[TASK] O vacancy with added N near the amorphous HfO₂/amorphous In₃GaZn₂O₈ interface, at a depth of 0.0 Å in amorphous HfO₂ from interface 2 (remark: one site in one model; shallow levels aren't counted; includes a wider rearrangement of the stack): stable charge with the Fermi level at the VBM of amorphous In3GaZn2O8 = 4 e, stable charge with the Fermi level at the CBM of amorphous In3GaZn2O8 = -1 e
[optB88-vdW//rev-vdW-DF2] reaction Al(MeCp)Cl* → Al(MeCp)* + Cl* on Al/Sc-terminated Al3Sc(111) (remark: the same calculation in rev-vdW-DF2 missed its lab check): activation barrier from the adsorbed reactant = 0.10 eV
[ωB97M-V//r2SCAN+rVV10] N₂H₄ on the fully Si–H terminated Si(111) surface, molecular adsorbate, areal density 0.87 nm⁻² (remark: not checked against measurements): adsorption energy (negative if bound) = -0.28 eV
[rev-vdW-DF2] elementary step (CH₃)₃CN* + * → CH₃C(CH₂)(CH₃)N* + H* on Al₃Ta(110) with Al termination: C-H distance in the transition state (breaking bond) = 1.55 Å, magnitude of the transition state's imaginary frequency (rigid slab) = 1328 cm-1, net Bader charge on the adsorbate in the transition state = -2.40 e, zero-point correction to the forward barrier = -0.18 eV
[DFT-HSE06] interstitial hydrogen close to the interface of m-HfO₂(001) with amorphous SiO₂, 0.6 Å into the monoclinic HfO2 from interface 2, bonded to 1 O at charge +2, bonded to 1 Hf + 1 Si at charge -1 (remark: one site in one model; the H stays a proton, with its electrons on the stack's own atoms): net spin moment (charge state 0) = 1 μB, length of the H atom's shortest bond, to O (charge state 0) = 0.980 Å, intrinsic atomic orbital (IAO) charge of the H atom (charge state 0) = 0.36 e, largest Hirshfeld spin of one atom, on Si (charge state 0) = 0.61 μB
[DFT-r2SCAN] Mo at the (20-21)[1-210] symmetric tilt grain boundary in hcp Ru, substituting on the most compressed Ru site, one solute atom per 0.72 nm² (remark: this method missed its lab check): segregation energy from a substitutional site in bulk Ru (negative if bound) = 0.05 eV
[r2SCAN+rVV10] SiMeCl3 adsorbed on fluorinated monoclinic HfO2(-111), with 18.3 F per nm², coverage 0.76 per nm², intact (remark: not checked against measurements; the surface is metastable, as it has a lower form): adsorption energy (negative if bound) = -0.53 eV
[DFT-HSE06] interstitial Cl in amorphous InGaZnO4 of low density (4.75 g/cm³), at a site where it rests at charge -1 as a chloride ion, with Cl bonded to Zn at 2.39 Å, In at 2.54 Å, Fermi level at the conduction band minimum, against ½Cl2 (remark: a learned potential made the glass; not checked against measurements; one site in one model; includes a lasting rearrangement of the glass): formation energy (charge -1) = -2.48 eV
[ωB97M(2)//PBE0-D3(BJ)] gas-phase reaction ZnMeCl → ZnMe + Cl: bond dissociation enthalpy at 298 K = 457.7 kJ/mol
[RPBE] a single Ru adatom on Ta(110) with Bi in a quarter of its top layer (remark: the same calculation in r2SCAN+rVV10 missed its lab check on metal adatoms; the adatom is metastable, as it's lower once it enters or rearranges the surface; probably depends on the cell's size; the added element's arrangement is assumed): adsorption energy from the free atom (negative if bound) = -5.913 eV
[DFT-PBEsol] wurtzite AlN with Y on 16.7% of the cation sites, (0001) film at 0% biaxial strain, one quasi-random Al40Y8N48 cell (remark: the same calculation in r2SCAN+rVV10 missed its lab check): electromechanical coupling kt² = 11.3 %
[r2SCAN molecular dynamics] bare W(100), one impact of a neutral 15 eV He atom, incident along the normal, on a line that passes 0.93 Å from W at the top and 1.44 Å from W 1.5 Å below the top, slab at 0 K, depths below the host's highest atom, negative above it (remark: one trajectory, not a mean): distance from the projectile to its nearest atom (at 16.4 fs) = 1.74 Å, distance from the projectile to its nearest atom (at 19.4 fs) = 1.36 Å, distance from the projectile to its nearest atom (at 32.8 fs) = 1.43 Å, distance from the projectile to its nearest atom (at 40.3 fs) = 1.21 Å, distance from the projectile to its nearest atom (at 49.6 fs) = 1.74 Å, distance from the projectile to its nearest atom (at 60.2 fs) = 3.45 Å
[HISS] α-quartz SiO2 in P3221, As on Si's site next to interstitial H, net spin 0 μB at charge 0 and 1 μB at charge -1 (remark: it has rearranged away from the named sites; one charge is never the lowest (negative U); one vibration describes it poorly; from an extrapolated curve; such values missed their lab check): Huang Rhys factor (charge -1, from the geometry of charge 0) = 89
[LAK on r2SCAN geometries] amorphous indium gallium zinc oxide with an atomic ratio of In:Ga:Zn = 1:1:2, O atom (neighbours Ga at 1.80 Å (which has 3 O), Zn at 1.94 Å (4 O), Zn at 1.96 Å (4 O); 3.21 Å from the defect) at an O vacancy (charge +1; the missing O was bonded to 1 In, 1 Ga and 2 Zn; nearest metals Zn at 1.8 Å, Ga at 1.9 Å, In at 2.2 Å, Zn at 2.4 Å and In at 3.4 Å) (remark: a learned potential made the glass; it may ionize in a larger cell; this form is never the stable one in HSE06): net s spin on the atom (in its PAW sphere) = 0.003 electrons, net p spin on the atom (in its PAW sphere) = 0.068 electrons
[r2SCAN ΔSCF on r2SCAN+rVV10 geometries] bare (110) face of RuAl, O atom (in C2CoNO3; bonded to N) of reacted Co(CO)3(NO) (split into C2CoNO3 (on Al and Ru) and CO (on Ru)), adsorption density 1.00 nm⁻² (remark: its lab check passed, but had no case like this; other products may be lower): core-level O 1s binding energy (from the Fermi level, calibrated to one measured line) = 531.00 eV
[ωB97M(2)//PBE0-D3(BJ)] gas-phase reaction Cu(hfac)2(py) → Cu(hfac)2 + pyridine, hfac: hexafluoroacetylacetonato, py: pyridine (remark: this method missed its lab check): bond dissociation enthalpy at 298 K = 78.9 kJ/mol
[RPBE//rev-vdW-DF2] AlH₂(CH₂CHCH₂)(a) → AlH₂(a) + CH₂CHCH₂(a), NiAl(110), Al/Ni termination: activation barrier from the adsorbed reactant = 0.96 eV, energy of the transition state relative to the gas-phase reactant = -0.34 eV
[harmonic transition-state theory on r2SCAN+rVV10//rev-vdW-DF2] TaF₅* dissociation to TaF₄* + F* over ε-TaN(101̄1) with N termination (remark: the same calculation in rev-vdW-DF2 missed its lab check on barriers; no saddle was found on the path): log10 of the forward rate constant in s⁻¹ (200 °C) = 12.1, log10 of the forward rate constant in s⁻¹ (300 °C) = 12.4, log10 of the forward rate constant in s⁻¹ (400 °C) = 12.7, log10 of the backward rate constant in s⁻¹ (300 °C, per site at unit coverages) = 2.8, log10 of the reaction probability per collision from the gas (300 °C) = 0.0
[DFT-PBEsol] H impurity in the coherent twin boundary (Σ3 [11̄0](111) symmetric tilt) of FCC Cu, solute coverage 1.51 atoms/nm² (remark: the same calculation in r2SCAN missed its lab check; the solute's site lies off the boundary plane): segregation energy from its most stable site in bulk Cu (negative if bound) (most stable site) = -0.01 eV
[transition-state theory on r2SCAN+rVV10] a-Si₃N₄ slab terminated by NH₂ (4.3 nm⁻²) and NH (4.3 nm⁻²), reaction N-H* + MoO2Cl2 → N-MoO2Cl* + HCl at a full inhibitor layer of benzenethiol (bound by PhSH + NH2* → C6H5S* + NH3; 3.4 per nm²), less one molecule per cell,, cell footprint 1.16 nm², gas pressure set to 10 Pa (remark: not checked against measurements; its edge-sharing tetrahedra may be unusually reactive; one patch of a glass that a learned potential made; other bonds change too; the slab has a lower form; with estimated vibrations): log10 of the reverse rate constant in s⁻¹ (400 °C) = 6.3, Arrhenius activation energy of desorption of the gaseous product (400 °C) = 0.74 eV, log10 of the prefactor of desorption of the gaseous product in s⁻¹ (400 °C) = 15.1, log10 of the rate constant of desorption of the gaseous product in s⁻¹ (400 °C) = 9.6
[harmonic transition-state theory on optB88-vdW//rev-vdW-DF2] SiH₃F* → SiH₂F* + H* on C49 TiSi₂(021) (Si-terminated, a < c < b setting) (remark: the same calculation in rev-vdW-DF2 missed its lab check on barriers): log10 of the forward rate constant in s⁻¹ (200 °C) = 10.9, log10 of the forward rate constant in s⁻¹ (300 °C) = 11.2, log10 of the forward rate constant in s⁻¹ (400 °C) = 11.4, log10 of the backward rate constant in s⁻¹ (300 °C, per site at unit coverages) = 4.0, log10 of the reaction probability per collision from the gas (300 °C) = -1.7
[PBE0-D3(BJ) on r2SCAN+rVV10 geometries] borophosphosilicate glass with a 3:2:14 molar ratio of boron to phosphorus to silicon (model composition Si₂₈B₆P₄O₇₅), reaction P-O + H2 → P-H + H-O of one molecule with one P-O bond, single representative site, bond length 1.57 Å, bond angle 128° at the leaving O, nearest neighbors 4 O for the attacked P and 1 P and 1 Si for the leaving O (remark: barely checked against measurements; the glass is a bond-switching model; probably about 0.2 eV too low, to judge by coupled cluster on molecules; the highest of 2 saddles; the H passes by way of another atom; a higher saddle may lie on the way): transition-state energy (relative to the free gas and the empty glass) = 2.12 eV, activation barrier (from the molecule's lowest state beside the bond) = 2.23 eV
[B3LYP-D4/C-PCM with no outer waters] aqueous-phase [Ti(NH₃)(H₂O)₅]3+, octahedral coordination, spin doublet: O-H bond length of the most positive H = 0.972 Å, zero-point energy = 421.1 kJ/mol, coordination number of Ti = 6
[r2SCAN + transition-state theory with a kT/h prefactor] oxygen atom at a regular site near the amorphous Al₂O₃/amorphous InGaZnO₄ interface, 6.4 Å into the amorphous InGaZnO4 from interface 1, total charge +1, reaction: among the atoms of O-H, a step that breaks In-O, Zn-O and O-H and forms Zn-O and O-H (remark: one path at one site in one model; a more direct path may be much lower; not checked against measurements): log10 of the zero-point-corrected forward rate per second (at 125 °C) = 4.5, log10 of the zero-point-corrected forward rate per second (at 400 °C) = 8.2, log10 of the zero-point-corrected reverse rate per second (at 125 °C) = 8.7, log10 of the zero-point-corrected reverse rate per second (at 400 °C) = 10.6